First-principles data

Compound  System  Theory  Remark  Result
non-crystalline HfO2 with 6.7 surface OH groups per square nanometer  reaction [C8H17S]* + HfCp(NMe2)3 → NMe2* + [C8H17S]Hf(C5H5)(NMe2)2 (HfCp(NMe2)3 = (cyclopentadienyl)tris(dimethylamido)hafnium) at a full inhibitor layer of 1-octanethiol (bound by OctSH + OH* → C8H17S* + H2O; 4.2 per nm²), cell footprint 1.19 nm²  optB88-vdW//r2SCAN+rVV10  not checked against measurements; from a constrained structure, not a true saddle; one patch of a glass that a learned potential made  transition-state energy (relative to the separated reactants) 3.50 eV; activation barrier (from the adsorbed state) 4.48 eV
amorphous SiO2 with 4.1 OH per nm²  reaction O-H* + TiI4 → O-TiI3* + HI at a full inhibitor layer of (dimethylamino)trimethylsilane (bound by SiMe3(NMe2) + H* → SiC3H9* + C2H7N; 2.8 per nm²), 1.45 nm² cell, gas at 10 Pa  transition-state theory on optB88-vdW//r2SCAN+rVV10  not checked against measurements; one patch of a glass that a learned potential made; the slab has a lower form; with estimated vibrations  log10 of the net rate per site in s⁻¹, ignoring competing reactions (250 °C) -19.6; log10 of the net rate per site in s⁻¹, ignoring competing reactions (400 °C) -15.7; log10 of the net rate per site in s⁻¹, ignoring competing reactions (550 °C) -13.2